Sc₂TeSe₂ [Immm, no. 71], T = 300 K | r2SCAN+rVV10 | κ_L along a in a single 100 nm grain 4.4 W/m·K | lattice thermal conductivity along the b axis within a single 100 nm grain 5.2 W/m·K | single-grain lattice thermal conductivity κ_l (c axis, 100 nm grain) 2.4 W/m·K
SmMgTl [P6̄2m, no. 189], p-type carriers | r2SCAN with spin–orbit coupling (remark: The undoped crystal's own electrons and holes change the coefficient by 10 μV/K or more up to 10²⁰ per cm³ at 300 K, up to 10²⁰ at 600 K and up to 10²¹ at 900 K, and the second set's often at heavier doping and lower temperature too. Those values, of which some even have their sign reversed, hang on the overlap, and on giving electrons and holes the same relaxation time. r2SCAN can close a real gap. In the DFT code and without spin-orbit coupling, HSE06 gives these bands no gap) | largest ratio of power factor to scattering time at 300 K 5.2 ×10¹⁰ W/(m K² s) | largest ratio of power factor to scattering time at 600 K 11 ×10¹⁰ W/(m K² s) | largest ratio of power factor to scattering time at 900 K 14 ×10¹⁰ W/(m K² s)
lanthanum manganite [Pnma, no. 62] | r2SCAN+U | computed energy gap 0.00 eV; vs expt.: band gap 1.1 eV (approximate value)
MgFe2SnO6 [R3] | r2SCAN+U | square root of the per-axis mean-square displacement (MSD) of Mg at 298 K 0.071 Å | square root of the per-axis mean-square displacement (MSD) of Fe at 298 K 0.063 Å | square root of the per-axis mean-square displacement (MSD) of Sn at 298 K 0.057 Å | square root of the per-axis mean-square displacement (MSD) of O at 298 K 0.070 Å
SrCaZnAs2 [Cmc21], holes | HSE06 with spin–orbit coupling | S (300 K, doping 1e+18 cm⁻³) 395 uV/K | S (300 K, doping 1e+19 cm⁻³) 211 uV/K | S (300 K, doping 1e+20 cm⁻³) 90 uV/K | S (300 K, doping 1e+21 cm⁻³) 33 uV/K
AgInSeS [Cc, no. 9], T = 300 K | r2SCAN+rVV10 | κ_ph ∥ a 0.48 W/m·K | b-axis lattice thermal conductivity 0.42 W/m·K | lattice thermal conductivity along [001] 0.56 W/m·K
barium carbonate [R3m, no. 160], T = 300 K | r2SCAN meta-GGA | cutoff frequency for 50% of the phonon heat transport 54 cm^-1 | cutoff frequency for 90% of the phonon heat transport 105 cm^-1
BeSnN₂ [Pna2₁, no. 33] | r2SCAN meta-GGA | square root of the per-axis mean-square displacement (MSD) of Be at 0 K 0.060 Å | square root of the per-axis mean-square displacement (MSD) of Sn at 0 K 0.031 Å | square root of the per-axis mean-square displacement (MSD) of N at 0 K 0.050 Å